Calculated properties

SiC in P63mc, interstitial Ni at the Si core of the Frank partial of vacancy type, 4H polytype, Burgers vector 1/4[0001], line along ⟨11-20⟩, fault plane (0001), lowest core structure found, one defect per 12.3 Å of line | r²SCAN (remark: not checked against measurements) | core-site defect level (+2/+1) above bulk Ev 0.73 eV | core-site defect level (+1/0) above bulk Ev 1.28 eV | Fermi level above the bulk VBM at which the defect in the bulk changes between charge states +1 and 0 0.23 eV
gallium(III) arsenide (GaAs) in F-43m, Au_Ga substitutional defect at a 30° Shockley partial with As core, Burgers vector 1/6⟨112⟩, line along ⟨110⟩, glide plane (111), core structure: glide set, with its core atoms paired along the line, one defect per 16.0 Å of line | r²SCAN (remark: not checked against measurements) | Fermi level above the bulk VBM at which the defect in the bulk changes between charge states +1 and 0 0.02 eV | Fermi level above the bulk VBM at which the defect in the bulk changes between charge states 0 and -1 0.27 eV | Fermi level above the bulk VBM at which the defect in the bulk changes between charge states -1 and -2 0.57 eV